the [RuF2(OH)(H2O)3] species in an aqueous medium (octahedral, doublet) was studied in ωB97M-V/SMD//B3LYP-D4 with no outer waters, where its bond order between ruthenium and fluorine from Wiberg analysis equals 0.42, its Ru–OH Wiberg bond index equals 0.70, its minimum ruthenium–water Wiberg bond index equals 0.25 and its maximum ruthenium–water bond order (Wiberg) equals 0.30.
Within ωB97M-V/SMD//B3LYP-D4 with no outer waters, the [RuF(H2O)5]3+ cation in aqueous media (octahedral, triplet) is found to have a bond order between ruthenium and fluorine from Wiberg analysis of 0.79, a minimum ruthenium–water Wiberg bond index of 0.41 and a maximum ruthenium–water bond order (Wiberg) of 0.46.